Calculated properties

DFT-HSE06 predicts that an O vacancy in amorphous In-Ga-Zn oxide (In:Ga:Zn = 3:2:1) (Fermi level at the conduction band minimum, against ½O2) (remark: a learned potential made the glass; not checked against measurements) has a sample-to-sample σ of the lowest-site formation energy plus long-range migration barrier, q = +2 of 0.20 eV.
PBE0-D3(BJ) on r²SCAN+rVV10 geometries predicts that one N2 molecule in densified a-SiO$_{2}$ (guest in the most stable position of one cell, its centre 2.83 Å from the nearest atom of the empty glass, nearest guest–host pair N–O at 2.70 Å) (remark: not checked against measurements; the glass is a bond-switching model) has a ΔE$_{sol}$ (free gas → dissolved state, negative if exothermic) of 0.11 eV.
HSE06 (partly with r²SCAN force constants) + T-matrix and Boltzmann transport predicts that a beryllium-on-aluminum substitution in cubic AlAs (charge -1, defect conc. 1E20 cm-3, w/o free-carrier scattering) (remark: the same calculation in r2SCAN missed its lab check on dopants that give free carriers; the defect's scattering is probably a little low) has a lattice thermal conductivity κ$_{L}$ at 200 K of 116 W m-1 K-1, a lattice thermal conductivity κ$_{L}$ at 400 K of 55.8 W m-1 K-1 and a lattice thermal conductivity κ$_{L}$ at 600 K of 35.6 W m-1 K-1.
r²SCAN+rVV10 gives bare TiC(100) an E$_{vac}$ − E$_{F}$ of 4.5 eV.
r²SCAN+rVV10 predicts that a short-circuited Pt(001)/BaTiO$_{3}$(001)/Pt(001) capacitor with a tetragonal P4mm film (17 cation planes thick, ending in BaO, at -1% biaxial strain, fcc Pt strained to fit the film, abrupt single-domain model, planes counted from the interface that the polarization points away from) (remark: not checked against measurements) has a plane-resolved DOS at E = E$_{F}$ in cation plane no. 1 of 0.014 per eV per cation, a plane-resolved DOS at E = E$_{F}$ in cation plane no. 2 of 0.020 per eV per cation, a plane-resolved DOS at E = E$_{F}$ in cation plane no. 3 of 0.00026 per eV per cation, a plane-resolved DOS at E = E$_{F}$ in cation plane no. 4 of 0.0014 per eV per cation, a plane-resolved DOS at E = E$_{F}$ in cation plane no. 5 of 1e-05 per eV per cation and a plane-resolved DOS at E = E$_{F}$ in cation plane no. 6 of 9.3e-05 per eV per cation.
r²SCAN-D4//ωB97X-D3(BJ) predicts that the gas-phase ligand exchange Pt(MeCp)(CH3)3 + SiH2Cl2 → Pt(MeCp)(CH3)2Cl + SiH2ClCH3 (remark: not checked against measurements) has an enthalpy change of the reaction at 298 K of 9.7 kJ mol⁻¹.
DFT-PBEsol gives La-doped polar orthorhombic HfO$_{2}$ (Pca2₁) with La on 6.25% of cation sites and charge-compensating vacancies on 1.56% of O sites ((001) film, in-plane biaxial strain -2%, a single quasi-random Hf$_{30}$La$_{2}$O$_{63}$ configuration) (remark: not checked against measurements) an a of 5.154 Å, a b-axis lattice constant of 4.943 Å and a c of 5.159 Å.
DFT-r2SCAN predicts that N trapped at a vacancy of Al in RuAl (Pm-3m) (N next to 1 Al and 4 Ru, one Ru atom moved from its own site to a site of Al) has a minimum N-Al distance of 1.82 Å, a minimum N-Ru distance of 1.84 Å, a N distance to the closest unrelaxed Al site (occupied sites only) of 1.39 Å and a shortest N–V_Ru distance of 2.1 Å.
ωB97X-D3(BJ) gives gaseous OsO3⁺ (doublet, cation of: osmium trioxide) a harmonic wave number ν̃ of vibration 1 of 6 in order of increasing energy of 233 cm^-1, a harmonic wave number ν̃ of vibration 2 of 6 in order of increasing energy of 341 cm^-1, a harmonic wave number ν̃ of vibration 3 of 6 in order of increasing energy of 344 cm^-1, a harmonic wave number ν̃ of vibration 4 of 6 in order of increasing energy of 1067 cm^-1, a harmonic wave number ν̃ of vibration 5 of 6 in order of increasing energy of 1068 cm^-1 and a harmonic wave number ν̃ of vibration 6 of 6 in order of increasing energy of 1119 cm^-1.
DFT-r2SCAN predicts that a scandium-on-hafnium substitution in ordered Hf$_{0.5}$Zr$_{0.5}$O$_{2}$ (Pc, monoclinic) (defect with net charge -1 in the polar orthorhombic polymorph, (001) planes occupied alternately by hafnium and zirconium) (remark: such values missed their lab check, which had only other elements; the frozen core may make Hf's shifts 10 to 20% too large) has a mean initial-state Hf 4f binding energy shift of 2 atoms at 3.5 Å from the defect centre, relative to the pristine crystal of -0.19 eV.
LAK on r²SCAN geometries predicts that an O atom (bonded to 3 Ga; 3.32 Å from the defect) at an O vacancy (charge 0; the missing O was bonded to 1 In, 1 Ga and 2 Zn; nearest metals In at 1.7 Å, Zn at 1.9 Å, Zn at 2.1 Å, Ga at 2.6 Å and In at 3.3 Å) in glassy InGaZnO$_{4}$ (remark: such values missed their lab check; a learned potential made the glass) has a ¹⁷O C_Q of 4.61 MHz.
harmonic transition-state theory on rev-vdW-DF2 predicts that the reaction Hf(N(CH3)2)4* → Hf(CH3NCH2)(N(CH3)2)3* + H* on Hf/N-terminated HfN(100) (remark: this method missed its lab check on barriers; the program warned about an electronic state; the barrier may be too low, as DFT didn't follow the whole path) has a log10 of the forward rate constant in s⁻¹ at 200 °C of 9.3, a log10 of the forward rate constant in s⁻¹ at 300 °C of 9.8, a log10 of the forward rate constant in s⁻¹ at 400 °C of 10.2, a 300 °C reverse rate constant per site at unit coverages, log10(k/s⁻¹) of 2.7 and a common logarithm of the reaction probability per molecule striking the surface from the gas at 300 °C of 0.0.
r²SCAN on r²SCAN+rVV10 geometries predicts that the reaction Ta-O + NH3 → Ta-NH2 + H-O of one molecule with one Ta-O bond in Ta$_{2}$O$_{5}$ with an amorphous structure (one bond chosen as representative, 2.13 Å long, coordination 6 O at the attacked Ta and 3 Ta at the leaving O, angles to the bond at that O 98° and 147°) (remark: barely checked against measurements; a learned potential made the glass; probably about 0.2 eV too low, to judge by coupled cluster on molecules; the search is unsure in glasses with a metal; the attacked bond doesn't fully break) has an energy of the activated complex relative to the free gas and the bare glass of 1.89 eV and an E$_{TS}$ − E(lowest state of the molecule beside the bond) of 1.45 eV.
r²SCAN+rVV10 predicts that the etch step (*Si)Si(OH)3 + H2O(g) + H2O(g) → *SiH + H2O(g) + Si(OH)4(g) (H2O breaking the last Si-Si back bond, with a second H2O as the proton's relay; once the site has reacted with 2 H2O) on Si(111) surface with each topmost Si atom bonded to one H atom (computational cell spanning 1.15 nm² in the surface plane) (remark: may include the relief of strain in an etched pit) has an outward surface dipole change per cell from before to after the step, with any gas-phase product removed of -0.15 e Å.
ωB97M-V//ωB97X-D3(BJ) gives the gas-phase dissociation BCl(NEtMe)⁺ → B(NEtMe)⁺ + Cl (remark: not checked against measurements) a D(0 K) of 5.64 eV.
PBE0-D3(BJ)//ωB97X-D3(BJ) gives the gas-phase dissociative ionization e⁻ + P(NMe2)2 → P(NMe2) + NMe2⁺ + 2 e⁻ (remark: not checked against measurements; a ground state's spin is unsure; the ion is taken intact, though it has a lower isomer) a reaction threshold energy from thermochemistry at 0 K of 11.42 eV.